Calculated properties

crystal & space group & system & functional & remark & result \\
\hline
cesium sodium hydride (CsNa$_2$H$_3$) & Immm, No. 71 & (100) slab, 8.2 Å thick layer & TPSS & doubtful: it includes the strain energy of another functional's geometry & surface energy 0.2 J/m² \\
barium lanthanum tantalum oxide (Ba$_2$LaTaO$_6$) & C2/m, No. 12 & Sc at the Ta position (Sc$_{Ta}$), on 1 of 4 sublattice sites & B1WC & doubtful: the k-mesh, or the interpolation on it, may be too coarse & theoretical occupied-unoccupied gap 0.000 eV \\
intermetallic CoPdNi$_2$ & P$\bar{6}$m2, No. 187 & (11$\bar{2}$0) slab, 7.7 Å thick layer & vdW-DF-C09 & - & theoretical VBM–CBM gap 0.0 eV \\
FeCo2B & Pna21 & - & r²SCAN & - & average nearest-neighbor distance around Co (CN = 2) 2.054 Å \\
ScInAl & P-6m2 & - & PBEsol & - & N(E) within ~0.4 eV of E$_F$ 0.446 states/eV per atom \\
Ag$_2$SiSe$_3$ & P2$_1$/c, No. 14 & (010) slab, 6.9 Å thick layer & HISS+SOC & - & VBM depth below vacuum 6.3 eV \\
ordered Zr$_{0.5}$Ti$_{0.5}$S$_2$ & P2/m, No. 10 & atomically thin sheet, layer count 1 & rev-vdW-DF2 & - & hole effective mass (harmonic mean over directions) 0.195 m_0 \\
ThOHCl & R$\bar{3}$m, No. 166 & atomically thin sheet, layer count 1 & LDA & doubtful: it includes the strain energy of another functional's geometry & formation enthalpy -2.6 eV/atom \\